DFT results

We ran r2SCAN on CoPdHf3Si4 in Cm and found that its average bond length from Co to its 4 closest atoms is 2.278 angstrom and its average bond length from Pd to its 4 closest atoms is 2.414 angstrom.